Simulation summary

the study of a defect in HSE06 (with r2SCAN's lattice and size correction) predicts that cesium incorporated on the barium sublattice in B1 baria has a defect's donor level by HSE06, below the conduction-band bottom of 3.17 eV, a defect's acceptor level by HSE06, above the valence-band top of 0.31 eV and a defect's deepest level by HSE06, from the nearer band edge of 0.31 eV.
r²SCAN gives orthorhombic Zr3CoAs2 in Pnma a formation energy of -1.0 eV per atom.
r²SCAN predicts that cubic Ba8Zn4TaW3O24 in Pm-3m has a net magnetic moment of 0.0 μB per atom.
r2SCAN, against HSE06's band edges predicts that silicon incorporated on the phosphorus sublattice in monoclinic KMg2PTe in C2/m has a defect's donor level, below the conduction-band bottom of 2.19 eV, a defect's acceptor level, above the valence-band top of 1.36 eV and a defect's deepest level, from the nearer band edge of 1.36 eV.
r²SCAN predicts that rhombohedral ordered Ga0.5Al0.5Sb(01-18) in R3m has a surface energy of 0.6 J/m².
r2SCAN+rVV10 predicts that tetragonal BaRh2Sb2 in I4/mmm has a density of 7.95 g/cm³, an energy above competing phases of 45 meV/atom, a cohesive energy of 4.66 eV/atom and a states at Fermi level of 0.68 per eV per atom.
r²SCAN gives tetragonal Zr11Ge5O32 in P-4 a density of 5.97 g/cm³, an energy above competing phases of 16 meV/atom and a cohesive energy of 6.74 eV/atom.
r2SCAN+rVV10 gives Cd3BeTe4 in R3m a formation energy of -0.4 eV per atom.
r²SCAN gives tetragonal ordered Sr0.75Ca0.25O2 in I4/mcm a density of 4.36 g/cm³, an energy above competing phases of 11 meV/atom and a cohesive energy of 4.59 eV/atom.
r²SCAN gives tetragonal RePt8(411) in I4/mmm a surface energy of 1.9 J/m².
r2SCAN+U+rVV10 predicts that gamma-copper divanadate(001) has an ionization potential of 7.4 eV.
r²SCAN gives hexagonal Pd3PtSb4 in P63/mmc a net magnetic moment of 0.0 μB per atom.